{"formula": "Sr2Pd3ZnGa4", "sg": "P-4m2, No. 115", "xc": "r²SCAN", "imaginary part of the interband dielectric function at 0.5 eV": 82, "imaginary part of the interband dielectric function at 0.75 eV": 52, "imaginary part of the interband dielectric function at 1 eV": 35, "imaginary part of the interband dielectric function at 1.25 eV": 27, "imaginary part of the interband dielectric function at 1.5 eV": 19, "imaginary part of the interband dielectric function at 2 eV": 12}
{"formula": "KH2PO4", "sg": "Cc", "xc": "r²SCAN+SOC", "spin splitting ΔEVB [meV]": 0.00, "conduction-band spin splitting [meV]": 0.00}
{"formula": "MnZnGa2", "sg": "P4/mmm, No. 123", "xc": "r²SCAN", "absorption cross section per particle volume (C_abs/V) for a small sphere immersed in water, 400 to 700 nm [μm²/μm³]": 9.9, "absorption cross section per particle volume (C_abs/V) for a small sphere immersed in water, 700 to 1350 nm [μm²/μm³]": 3.6}
{"formula": "Sc4CoZn", "sg": "F-43m, No. 216", "xc": "r²SCAN", "elastic constant C11 [GPa]": 117, "elastic constant C12 [GPa]": 53.7, "elastic constant C44 [GPa]": 24.7}
{"formula": "Y6ZnAl5", "sg": "Cmmm", "xc": "r²SCAN", "ωp [eV]": 3.32, "rms band velocity at the Fermi level [×10⁵ m/s]": 5.26, "product of resistivity and mean free path [×10⁻¹⁶ Ω m²]": 25.0, "min. plasma freq. [eV]": 3.08, "largest principal value of ωp [eV]": 3.48, "best-axis ρλ [×10⁻¹⁶ Ω m²]": 23.6}
{"formula": "K3Cd2PtO6", "sg": "C2/m", "xc": "HSE", "maximum magnitude of the atomic-sphere moment μ(Pt) [Bohr magnetons]": 0.36}
{"formula": "CaSe2", "sg": "C2/c, No. 15", "xc": "r²SCAN+rVV10 shifted to the HSE06 gap", "n(589 nm, E ⊥ ab)": 2.32, "RI at 589 nm (along b)": 3.28, "refractive index na at 589 nm": 6.03}
{"formula": "Cu2(NO3)4·5H2O", "sg": "C2/c, No. 15", "xc": "HSE", "maximum magnitude of the atomic-sphere moment μ(Cu) [Bohr magnetons]": 0.78}
{"formula": "Ba6IrCu", "sg": "R-3, No. 148", "xc": "r²SCAN", "elastic shear modulus [GPa]": 6.6, "Young modulus [GPa]": 16.8, "transverse contraction ratio": 0.27, "density [g cm⁻³]": 4.45, "bulk modulus of elasticity [GPa]": 11.9, "universal elastic anisotropy index": 0.84}
{"formula": "La2Ni4PdSi3", "sg": "P-4m2, No. 115", "xc": "r²SCAN", "4d orbital population per Pd atom (occupied states)": 9.3, "EF-referenced center of mass of the occupied Pd 4d partial DOS [eV]": -3.35, "3p orbital population per Si atom (occupied states)": 3.0, "EF-referenced center of mass of the occupied Si 3p partial DOS [eV]": -3.25}
{"formula": "KMg(NH)(NH2)", "sg": "Pnma, No. 62", "xc": "r²SCAN", "elastic constant C11 [GPa]": 25.0, "elastic constant C12 [GPa]": 13.8, "elastic constant C13 [GPa]": 12.4, "elastic constant C22 [GPa]": 80.4, "elastic constant C23 [GPa]": 8.5, "elastic constant C33 [GPa]": 23.5}
{"formula": "Y3Zr2N4", "sg": "P-3m1, No. 164", "xc": "r²SCAN+rVV10", "imaginary part of the interband dielectric function at 3 eV": 2.7, "imaginary part of the interband dielectric function at 5 eV": 4.1}